When ZrTaN2 in #51 is calculated with PET-OMAD-S (machine-learned potential), the Voigt–Reuss–Hill shear modulus is 156.6 GPa, the Young's modulus (Voigt–Reuss–Hill average) is 394.6 GPa, the Poisson's ratio ν_H in the Hill approximation is 0.260, the v_L (polycrystal) is 6.529 km/s, the transverse wave speed c_T in a polycrystalline solid is 3.720 km/s and the Debye temperature Θ_D from the average sound velocity is 553.3 K.
We ran r2SCAN meta-GGA on Cd2HgTe3 in #156 and found that its Voigt–Reuss–Hill shear modulus is 13.98 GPa, its Young's modulus (Voigt–Reuss–Hill average) is 37.60 GPa, its second-order elastic constant C11 is 63.41 GPa, its second-order elastic constant C12 is 31.31 GPa and its second-order elastic constant C13 is 26.97 GPa.
We ran Stillinger-Weber (force field) on Cd2Hg2Se3Te in #156 and found that its Voigt–Reuss–Hill shear modulus is 21.21 GPa, its Young's modulus (Voigt–Reuss–Hill average) is 55.59 GPa, its second-order elastic constant C11 is 77.78 GPa, its second-order elastic constant C12 is 35.52 GPa, its second-order elastic constant C13 is 32.29 GPa and its second-order elastic constant C33 is 83.64 GPa.
When TiPd2O6 in P-31m (on the lattice of ZrPd2O6) is calculated with r2SCAN meta-GGA, the Voigt–Reuss–Hill shear modulus is 94.20 GPa, the Young's modulus (Voigt–Reuss–Hill average) is 234.4 GPa, the second-order elastic constant C11 is 304.2 GPa, the second-order elastic constant C12 is 97.77 GPa and the second-order elastic constant C13 is 101.1 GPa.
When PbSiCl6 in #225 is calculated with PET-MAD-S 1.6 (machine-learned potential), the Voigt–Reuss–Hill shear modulus is 9.24 GPa, the Young's modulus (Voigt–Reuss–Hill average) is 25.32 GPa, the second-order elastic constant C11 is 74.85 GPa, the second-order elastic constant C12 is 11.09 GPa, the second-order elastic constant C44 is 2.63 GPa and the Poisson's ratio ν_H in the Hill approximation is 0.369.
We ran PET-OMat-S (machine-learned potential) on Nb5Mn in Cmmm and found that its Voigt–Reuss–Hill shear modulus is 24.88 GPa, its Young's modulus (Voigt–Reuss–Hill average) is 71.36 GPa, its Poisson's ratio ν_H in the Hill approximation is 0.434, its v_L (polycrystal) is 5.042 km/s, its transverse wave speed c_T in a polycrystalline solid is 1.720 km/s and its Debye temperature Θ_D from the average sound velocity is 226.1 K.
When BaMgLa2O5 in #71 is calculated with MACE-MPA-0 (machine-learned potential), the Voigt–Reuss–Hill shear modulus is 51.38 GPa, the Young's modulus (Voigt–Reuss–Hill average) is 133.5 GPa, the Poisson's ratio ν_H in the Hill approximation is 0.299, the v_L (polycrystal) is 5.441 km/s, the transverse wave speed c_T in a polycrystalline solid is 2.913 km/s and the Debye temperature Θ_D from the average sound velocity is 385.8 K.
We ran PET-MAD-S 1.6 (machine-learned potential) on In4Ga2Sb3As3 in #115 and found that its Voigt–Reuss–Hill shear modulus is 26.38 GPa, its Young's modulus (Voigt–Reuss–Hill average) is 67.42 GPa, its second-order elastic constant C11 is 88.89 GPa, its second-order elastic constant C12 is 22.35 GPa, its second-order elastic constant C13 is 38.99 GPa and its second-order elastic constant C33 is 77.02 GPa.
We ran MACE-MPA-0 (machine-learned potential) on CoNiMn2 in #187 (using the CoNiPt2 cell parameters) and found that its Voigt–Reuss–Hill shear modulus is 34.26 GPa, its Young's modulus (Voigt–Reuss–Hill average) is 83.37 GPa, its second-order elastic constant C11 is 80.79 GPa, its second-order elastic constant C12 is 16.58 GPa, its second-order elastic constant C13 is 28.11 GPa and its second-order elastic constant C33 is 162.1 GPa.
When marshite (CuI) is calculated with r2SCAN meta-GGA, the Voigt–Reuss–Hill shear modulus is 16.48 GPa, the Young's modulus (Voigt–Reuss–Hill average) is 43.98 GPa, the second-order elastic constant C11 is 56.72 GPa, the second-order elastic constant C12 is 37.98 GPa and the second-order elastic constant C44 is 24.05 GPa. Experimentally, CuI (F-43m) has a C11 of 45.1 GPa (sphalerite), a C12 of 30.7 GPa (sphalerite) and a C44 of 18.2 GPa (sphalerite).
We ran GFN1-xTB (tight binding) on B4P3Bi in #121 and found that its Voigt–Reuss–Hill shear modulus is 113.1 GPa, its Young's modulus (Voigt–Reuss–Hill average) is 268.2 GPa, its second-order elastic constant C11 is 260.2 GPa, its second-order elastic constant C12 is 81.98 GPa, its second-order elastic constant C13 is 84.78 GPa and its second-order elastic constant C33 is 258.9 GPa.
We ran r2SCAN meta-GGA on MnTiF6 in #225 and found that its Voigt–Reuss–Hill shear modulus is 31.72 GPa, its Young's modulus (Voigt–Reuss–Hill average) is 84.38 GPa, its second-order elastic constant C11 is 191.5 GPa, its second-order elastic constant C12 is 28.31 GPa, its second-order elastic constant C44 is 14.76 GPa and its largest single-site spin moment (m_max) is 4.598 μB.
We ran r2SCAN meta-GGA on ZnPbO3 in #155 and found that its Voigt–Reuss–Hill shear modulus is 46.77 GPa, its Young's modulus (Voigt–Reuss–Hill average) is 127.3 GPa, its second-order elastic constant C11 is 248.4 GPa, its second-order elastic constant C12 is 142.4 GPa and its second-order elastic constant C13 is 101.9 GPa.
We ran SevenNet-l3i5 (machine-learned potential) on Sr2ZrTaO6 in Fm-3m (on the lattice of Ba2ZrTaO6) and found that its Voigt–Reuss–Hill shear modulus is 51.65 GPa, its Young's modulus (Voigt–Reuss–Hill average) is 138.0 GPa, its second-order elastic constant C11 is 259.8 GPa, its second-order elastic constant C12 is 80.75 GPa, its second-order elastic constant C44 is 35.13 GPa and its Poisson's ratio ν_H in the Hill approximation is 0.336.
We ran PET-OMat-S (machine-learned potential) on Ir3Pd2 in #139 and found that its Voigt–Reuss–Hill shear modulus is 123.7 GPa, its Young's modulus (Voigt–Reuss–Hill average) is 319.7 GPa, its second-order elastic constant C11 is 441.9 GPa, its second-order elastic constant C12 is 149.4 GPa, its second-order elastic constant C13 is 194.2 GPa and its second-order elastic constant C33 is 350.5 GPa.
When HgCdZnSe3 in #44 is calculated with r2SCAN meta-GGA, the Voigt–Reuss–Hill shear modulus is 17.90 GPa, the Young's modulus (Voigt–Reuss–Hill average) is 48.47 GPa, the Poisson's ratio ν_H in the Hill approximation is 0.354, the v_L (polycrystal) is 3.535 km/s and the transverse wave speed c_T in a polycrystalline solid is 1.681 km/s.
We ran PET-OMat-S (machine-learned potential) on BaYCu2Pb2 in #164 and found that its Voigt–Reuss–Hill shear modulus is 27.21 GPa, its Young's modulus (Voigt–Reuss–Hill average) is 68.15 GPa, its second-order elastic constant C11 is 102.9 GPa, its second-order elastic constant C12 is 29.28 GPa, its second-order elastic constant C13 is 23.75 GPa and its second-order elastic constant C33 is 64.58 GPa.
When TaW5 in C2/m is calculated with PET-OMAD-S (machine-learned potential), the Voigt–Reuss–Hill shear modulus is 107.8 GPa, the Young's modulus (Voigt–Reuss–Hill average) is 285.7 GPa, the Poisson's ratio ν_H in the Hill approximation is 0.326, the v_L (polycrystal) is 4.677 km/s, the transverse wave speed c_T in a polycrystalline solid is 2.378 km/s and the Debye temperature Θ_D from the average sound velocity is 315.0 K.
We ran SevenNet-l3i5 (machine-learned potential) on InAl4P4Sb in #44 (using the InAl4P4As cell parameters) and found that its Voigt–Reuss–Hill shear modulus is 31.32 GPa, its Young's modulus (Voigt–Reuss–Hill average) is 83.17 GPa, its Poisson's ratio ν_H in the Hill approximation is 0.328, its v_L (polycrystal) is 5.931 km/s, its transverse wave speed c_T in a polycrystalline solid is 3.001 km/s and its Debye temperature Θ_D from the average sound velocity is 355.5 K.
When Cu2InGaS4 in I-42m is calculated with PET-OMAD-S (machine-learned potential), the Voigt–Reuss–Hill shear modulus is 27.56 GPa, the Young's modulus (Voigt–Reuss–Hill average) is 73.95 GPa, the second-order elastic constant C11 is 100.7 GPa, the second-order elastic constant C12 is 69.33 GPa, the second-order elastic constant C13 is 66.80 GPa and the second-order elastic constant C33 is 94.98 GPa.
We ran PET-OMAD-S (machine-learned potential) on In5Al2N3P4 in #160 and found that its Voigt–Reuss–Hill shear modulus is 37.99 GPa, its Young's modulus (Voigt–Reuss–Hill average) is 99.79 GPa, its second-order elastic constant C11 is 143.7 GPa, its second-order elastic constant C12 is 60.98 GPa, its second-order elastic constant C13 is 54.51 GPa and its second-order elastic constant C33 is 176.4 GPa.
We ran SevenNet-l3i5+D3(BJ) (machine-learned potential) on Sr4PSbICl in #1 and found that its Voigt–Reuss–Hill shear modulus is 13.95 GPa, its Young's modulus (Voigt–Reuss–Hill average) is 35.84 GPa, its highest Gamma-point phonon wavenumber of the calculated cell is 229.5 1/cm, its ΔE vs. P2/m order is 1.860 meV per atom, its Poisson's ratio ν_H in the Hill approximation is 0.285 and its v_L (polycrystal) is 3.380 km/s.
We ran PET-OMat-S (machine-learned potential) on Co2Pt3Ni3 in Pm and found that its Voigt–Reuss–Hill shear modulus is 86.25 GPa, its Young's modulus (Voigt–Reuss–Hill average) is 224.6 GPa, its Poisson's ratio ν_H in the Hill approximation is 0.302, its v_L (polycrystal) is 4.614 km/s, its transverse wave speed c_T in a polycrystalline solid is 2.458 km/s and its Debye temperature Θ_D from the average sound velocity is 349.7 K.
When TlInF6 in #148 (using the TlGaF6 cell parameters) is calculated with SevenNet-0 (machine-learned potential), the Voigt–Reuss–Hill shear modulus is 13.02 GPa, the Young's modulus (Voigt–Reuss–Hill average) is 34.43 GPa, the second-order elastic constant C11 is 48.39 GPa, the second-order elastic constant C12 is 13.72 GPa, the second-order elastic constant C13 is 33.80 GPa and the second-order elastic constant C33 is 47.87 GPa.